{"formula": "reaction cyclo[C(CH3)N(CH3)SiHN(CH3)]* → SiHN(C(CH3)(NCH3))(CH3)* on Ir(111)", "xc": "optB88-vdW//rev-vdW-DF2", "remark": "not checked against measurements", "ΔrE for separately adsorbed species [eV]": 0.06}
{"formula": "decomposition of surface-bound CH2CCH to surface-bound CHCCH and hydrogen adatom on W(110)", "xc": "RPBE//rev-vdW-DF2", "remark": "not checked against measurements", "ΔrE for separately adsorbed species [eV]": -0.09}
{"formula": "decomposition of surface-bound CH3C(C)C(CH3)CHO to surface-bound CH3C(C)C(CH3)CO and hydrogen adatom on Ru(10-15)", "xc": "optB88-vdW//rev-vdW-DF2", "remark": "not checked against measurements", "ΔrE for separately adsorbed species [eV]": -0.40}
{"formula": "TaBr3* + NH3* formation from Ta(NH3)Br3* on the (10-11) plane of ε-TaN with a terminating N layer", "xc": "RPBE//rev-vdW-DF2", "remark": "this method puts whole depositions too far uphill", "ΔrE for separately adsorbed species [eV]": -0.44}
{"formula": "SiF3I(a) → SiF3(a) + I(a) on the Si-terminated (110) face of Mo3Si", "xc": "optB88-vdW//rev-vdW-DF2", "remark": "not checked against measurements", "ΔrE for separately adsorbed species [eV]": -1.12}
{"formula": "the reaction Al(Me-amd)(CH3)* → Al(CH3)* + Me-amd* on Al/Ir-terminated IrAl(110)", "case": "Me-amd: N,N'-dimethylacetamidinate", "xc": "RPBE//rev-vdW-DF2", "remark": "this method puts whole depositions too far uphill", "ΔrE for separately adsorbed species [eV]": 0.01}
{"formula": "splitting of Al(CH3)Br* into AlBr* and CH3* on the Al3Ti(110) surface with aluminum as the outermost layer", "xc": "r²SCAN+rVV10//rev-vdW-DF2", "remark": "this method puts whole depositions too far uphill", "ΔrE for separately adsorbed species [eV]": 0.56}
{"formula": "clean TiN(100)", "case": "reaction SiMe3(OMe) → C4H11OSi* + H* (by C-H scission, on the surface's metal atoms; SiMe3(OMe) = methoxytrimethylsilane), surface cell area 1.16 nm²", "xc": "rev-vdW-DF2//r²SCAN+rVV10", "remark": "not checked against measurements", "energy change of reaction from isolated reactants to adsorbed products [eV]": -0.32}
{"formula": "hydroxylated m-ZrO2(-111), bridging OH coverage 4.5 nm⁻²", "case": "reaction O-H* + Ru(tmm)(CO)3 → O-Ru(CO)3(tmm·H)* (Ru(tmm)(CO)3 = tricarbonyl(trimethylenemethane)ruthenium), surface cell area 1.33 nm²", "xc": "rev-vdW-DF2//r²SCAN+rVV10", "remark": "not checked against measurements", "energy change of reaction from isolated reactants to adsorbed products [eV]": -0.34}
{"formula": "reaction HCl* → Cl* + H* on Si-terminated C54-TiSi2(111) precovered with 8.8 Si per nm²", "case": "supercell area of 1.36 nm²", "xc": "rev-vdW-DF2", "remark": "not checked against measurements", "ΔrE for separately adsorbed species [eV]": -0.95}
{"formula": "decomposition of surface-bound CH3CH2C(O)CCHC to surface-bound CH3CHC(O)CCHC and hydrogen adatom on Mo(110)", "xc": "optB88-vdW//rev-vdW-DF2", "remark": "not checked against measurements", "ΔrE for separately adsorbed species [eV]": -0.17}
{"formula": "otherwise unpassivated Si(001)-(2×1)", "case": "reaction Si2H5* → SiH2* + SiH3* (decomposition of an adsorbed fragment; the group's SiH3 moves to a surface Si atom that is three or more bonds from its site, and its Si atom bonds to a surface Si atom that is bonded to its site) at neighbouring atoms of two dimers in one row (Si-Si2H5 and Si-H), 2.36 nm² supercell", "xc": "r²SCAN+rVV10", "remark": "not checked against measurements; a bare dimer is flat rather than buckled in some state; its electronic state is in doubt", "best-site reaction energy to the product, among the sites sampled [eV]": -1.08}
{"formula": "Si0.5Ge0.5(100), with OH on each dimer's Si and H on its Ge, on alternate sides of the row", "case": "reaction BuSH → SBu* + H* (by S-H scission, opening one of the surface's Si-Ge bonds; BuSH = butanethiol), surface cell area 1.22 nm²", "xc": "optB88-vdW//r²SCAN+rVV10", "remark": "not checked against measurements; one random arrangement of the alloy", "energy change of reaction from isolated reactants to adsorbed products [eV]": -0.87}
{"formula": "amorphous SiO2 with 4.1 OH per nm²", "case": "reaction Ru(tmm)(CO)3 → Ru(tmm)(CO)2* + CO (Ru(tmm)(CO)3 = tricarbonyl(trimethylenemethane)ruthenium) at a full inhibitor layer of HCOOH (bound by HCOOH + OH* → CHO2* + H2O; 4.1 per nm²), 1.45 nm² cell", "xc": "ωB97M-V//r²SCAN+rVV10", "remark": "not checked against measurements; one patch of a glass that a learned potential made; the slab has a lower form", "energy change of reaction from isolated reactants to adsorbed products [eV]": 0.83}
{"formula": "reaction Pt(MeCp)(CH3)2* → Pt(MeCp)(CH3)* + CH3* on Pt(111)", "xc": "rev-vdW-DF2", "remark": "this method puts whole depositions too far uphill", "ΔrE for separately adsorbed species [eV]": -0.27}
{"formula": "a-Al2O3 slab with 7.2 surface OH per nm²", "case": "reaction O-H* + MoCl5 → O-MoCl4* + HCl at a full inhibitor layer of iodoethane (bound by EtI + H* → C2H5* + HI; 4.5 per nm²), surface cell area 1.11 nm²", "xc": "r²SCAN+rVV10", "remark": "not checked against measurements; one patch of a glass that a learned potential made; the slab has a lower form", "reaction energy including product desorption, relative to the separated reactants [eV]": -0.90}
{"formula": "surface reaction Al(iPr-amd)(C2H5)2(ads) → Al(C2H5)2(ads) + iPr-amd(ads) on NiAl(110) (Al/Ni termination)", "case": "iPr-amd: N,N'-diisopropylacetamidinate", "xc": "optB88-vdW//rev-vdW-DF2", "remark": "this method puts whole depositions too far uphill", "ΔrE for separately adsorbed species [eV]": -0.13}
{"formula": "amorphous Si3N4 with 4.3 NH2 and 4.3 NH per nm²", "case": "reaction MoF6 → MoF5* + F* (opening one of the surface's Si-N bonds), 1.16 nm² cell", "xc": "HSE06-D3(BJ)//r²SCAN+rVV10", "remark": "not checked against measurements; its edge-sharing tetrahedra may be unusually reactive; one patch of a glass that a learned potential made; the slab has a lower form", "energy change of reaction from isolated reactants to adsorbed products [eV]": -1.87}
{"formula": "decomposition of surface-bound CH3CH2CHCH2 to surface-bound CH3CHCHCH2 and hydrogen adatom on Rh(111)", "xc": "RPBE//rev-vdW-DF2", "remark": "not checked against measurements", "ΔrE for separately adsorbed species [eV]": -0.38}
{"formula": "reaction Ti(cyclo[CCHCHCHCH])(N(CH3)2)3* → Ti(N(CH3)2)3* + cyclo[CCHCHCHCH]* on Si-terminated TiSi(210) (axes b < c < a)", "xc": "optB88-vdW//rev-vdW-DF2", "remark": "this method puts whole depositions too far uphill", "ΔrE for separately adsorbed species [eV]": -0.51}
{"formula": "pristine Cu(111)", "case": "reaction Ru(EtCp)(dmpd) → Ru(dmpd)* + EtCp* (Ru(EtCp)(dmpd) = (2,4-dimethylpentadienyl)(ethylcyclopentadienyl)ruthenium), surface cell area 0.88 nm²", "xc": "r²SCAN+rVV10", "remark": "not checked against measurements", "energy change of reaction from isolated reactants to adsorbed products [eV]": -0.92}
{"formula": "noncrystalline TiO2 having OH at an areal density of 4.1 per nm², plus the surface species produced by Ru(dmbd)(CO)3 → Ru(dmbd)(CO)2* + CO", "case": "reaction Ru(dmbd)(CO)2* + H2 → Ru(dmbd)(CO)(H2)* + CO, surface cell area 1.46 nm²", "xc": "optB88-vdW//r²SCAN+rVV10", "remark": "not checked against measurements; one patch of a glass that a learned potential made", "energy change of reaction from isolated reactants to adsorbed products [eV]": 1.27, "reaction energy including product desorption, relative to the separated reactants [eV]": 1.46, "reaction energy for desorption of the gaseous product [eV]": 0.19}
{"formula": "a-HfO2 slab with 6.7 surface OH per nm²", "case": "reaction HfCl4 → HfCl3* + Cl*, surface cell area 1.19 nm²", "xc": "r²SCAN+rVV10", "remark": "not checked against measurements; one patch of a glass that a learned potential made", "energy change of reaction from isolated reactants to adsorbed products [eV]": -2.65}
{"formula": "decomposition of chemisorbed or physisorbed SiCl3N(CH3)2 to surface-bound SiCl2N(CH3)2 and Cl on Co/Si-terminated CoSi(100)", "xc": "optB88-vdW//rev-vdW-DF2", "remark": "not checked against measurements; an adsorbed state has a lower form, perhaps behind a barrier", "ΔrE for separately adsorbed species [eV]": -1.30}
{"formula": "fragmentation of surface-bound SiH2OH into surface-bound SiH2 and OH on the silicon-terminated (10-11) face of MoSi2 in its hexagonal form", "xc": "RPBE//rev-vdW-DF2", "remark": "not checked against measurements; the surface itself rearranges", "ΔrE for separately adsorbed species [eV]": -0.14}
{"formula": "decomposition of chemisorbed or physisorbed CH3Cl to surface-bound CH3 and Cl on Co/Si-terminated CoSi2(110)", "xc": "optB88-vdW//rev-vdW-DF2", "remark": "not checked against measurements", "ΔrE for separately adsorbed species [eV]": -1.24}
{"formula": "pristine Co(0001)", "case": "reaction HfCl4 → HfCl3* + Cl* at a full inhibitor layer of butanethiol (bound by BuSH → C4H9S* + ½ H2; 6.1 per nm²), less one molecule per cell,, surface cell area 1.47 nm²", "xc": "r²SCAN+rVV10", "remark": "not checked against measurements", "energy change of reaction from isolated reactants to adsorbed products [eV]": -0.55}
{"formula": "MoO2NCl* + H* → MoO2N* + HCl* on the Mo/N-terminated β-Mo2N(001) surface", "xc": "optB88-vdW//rev-vdW-DF2", "remark": "this method puts whole depositions too far uphill", "ΔrE for separately adsorbed species [eV]": 1.77}